Simulation summary

[DFT-r2SCAN] AlGaN2 (0001)–Ni3Ge interface: interfacial energy = 1.78 J/m2
[r2SCAN+rVV10] Pnma PbBr2(001) on F-43m InP(111)B: W_sep = 0.44 J/m2, shortest interatomic distance across the interface = 2.59 Å, interface dipole (ID) = -0.57 eV